Calculated properties

At the LDA level, Ta3NbMo2C6 [P3m1] shows a formation energy from the elements of -0.40 eV/atom. At the rMS-RPBEl level, ZrTiFe2 intermetallic [P4/mmm, No. 123] shows a formation energy from the elements of -0.29 eV/atom. According to RPA@PBEsol, Heusler MnRh2Ge [Fm-3m] (remark: doubtful: it includes the strain energy of another functional's geometry) has a formation energy from the elements of -0.54 eV/atom. At the LDA level, Ge3SnTe4 [R-3m, No. 166] (remark: doubtful: it includes the strain energy of another functional's geometry) shows a formation energy from the elements of -0.09 eV/atom. At the RPA@PBEsol level, SrRhFeB2 (strontium rhodium iron boride) [I-4m2, No. 119] (remark: doubtful: it includes the strain energy of another functional's geometry) shows a formation energy from the elements of -0.28 eV/atom. At the rMS-RPBEl level, NbPtSi (niobium platinum silicide) [P4/nmm, No. 129] shows a formation energy from the elements of -0.69 eV/atom. According to SevenNet-l3i5 (machine-learned potential), Rh3PtGa2 intermetallic [P2/m, No. 10] has a formation energy from the elements of -0.47 eV/atom. According to r2SCAN, Ga4NPAs2 [I-4] has a formation energy from the elements of -0.40 eV/atom.